With ωB97M-V//r²SCAN+rVV10, we obtain for ethanol adsorbed on methylated amorphous SiO₂ with 2.8 Si-CH₃/nm² and 1.4 OH/nm² (model of SiOCH) (1.45 nm² cell) (remark: not checked against measurements; one patch of a glass that a learned potential made; the slab may have a lower form) an E_ads of the molecule (negative = bound) of -0.77 eV. Calculations on bis(dimethylamino)dimethylsilane adsorbed on amorphous Si₃N₄ with 4.3×10¹⁴ cm⁻² NH₂ and 4.3×10¹⁴ cm⁻² NH (1.16 nm² cell) with rev-vdW-DF2//r²SCAN+rVV10 (remark: not checked against measurements; one patch of a glass that a learned potential made; the slab has a lower form) yield an E_ads of the molecule (negative = bound) of -0.66 eV. With optB88-vdW//r²SCAN+rVV10, we obtain for 1-hexene adsorbed on clean ruthenium (0001) surface (1.01 nm² cell) (remark: not checked against measurements) an E_ads of the molecule (negative = bound) of -1.66 eV. With RPBE//r²SCAN+rVV10, we obtain for pyrrole adsorbed on clean molybdenum (110) surface (1.12 nm² cell) (remark: not checked against measurements) an E_ads of the molecule (negative = bound) of -0.87 eV. With r²SCAN+rVV10, we obtain for (diisopropylamino)silane adsorbed on a full inhibitor layer of (dimethylamino)trimethylsilane (bound by SiMe3(NMe2) → SiC5H14N* + ½ H2; 2.0 per nm²), less one molecule per cell, on bare W(110) (1.48 nm² cell) (remark: not checked against measurements) an E_ads of the molecule (negative = bound) of -3.63 eV. Calculations on bis(tert-butylimido)bis(dimethylamido)molybdenum adsorbed on a full inhibitor layer of pyridine (bound by pyridine → C5H4N* + ½ H2; 4.5 per nm²), less one molecule per cell, on TiN (100), bare (1.78 nm² cell) with rev-vdW-DF2//r²SCAN+rVV10 (remark: not checked against measurements) yield an E_ads of the molecule (negative = bound) of -0.62 eV. Calculations on tetrakis(dimethylamido)hafnium adsorbed on a full inhibitor layer of acetic acid (bound by AcOH + OH* → C2H3O2* + H2O; 5.4 per nm²) on a-Al₂O₃ slab with 7.2 surface OH per nm² (1.11 nm² cell) with optB88-vdW//r²SCAN+rVV10 (remark: not checked against measurements; one patch of a glass that a learned potential made; the reference layer relaxed to a lower form; the slab has a lower form) yield an E_ads of the molecule (negative = bound) of -1.24 eV. With r²SCAN+rVV10, we obtain for tetrakis(dimethylamido)hafnium adsorbed on a full inhibitor layer of (diethylamino)trimethylsilane (bound by SiMe3(NEt2) + H* → SiC3H9* + C4H11N; 2.5 per nm²) on a-HfO₂ slab with 6.7 surface OH per nm² (1.19 nm² cell) (remark: not checked against measurements; one patch of a glass that a learned potential made) an E_ads of the molecule (negative = bound) of -0.88 eV.